- cubic Mo (space group Im-3m), substitutional Al-Cl pair (both on Mo sites), 4.15 Å pair in a 108-site cell, parent sites 4.46 Å apart, 2 host atoms common to both first shells: r2SCAN meta-GGA (remark: this method missed its lab check on indium's pairs in Cu and Ag; may not be converged with the k-mesh) binding energy (positive for attraction) 0.027 eV
- hexagonal Ru (space group P6_3/mmc), interstitial O paired with F sitting off-centre in the Ru vacancy, pair at 2.15 Å in a cell of 96 lattice sites, no bridging host atoms, 3 Ru in the first shell of F, 3 in that of O: PBEsol on rescaled r²SCAN geometries (remark: not checked against measurements; may include binding to the vacancy beside F; the interaction reaches far, so further shells and periodic images may matter) binding energy (positive for attraction) 2.260 eV